Simulation summary

bare Ir(111), surface Ir atom (bonded to 9 Ir, and to C of the adsorbate; level with the adsorbate-free surface's top heavy atom) beside the adsorbed product of the step C5H5* → C5H4* + H* (earlier: Cp is adsorbed alone), coverage 0.98 per nm²
functional: RPBE ΔSCF on r2SCAN+rVV10 geometries
remark: its lab check passed, but had no case like this; the product may have lower forms
Ir 4f7/2 core-level binding energy relative to EF (calibrated against one experimental peak): 60.63 eV
Ir 4f7/2 core-level shift with respect to the substrate line: -0.18 eV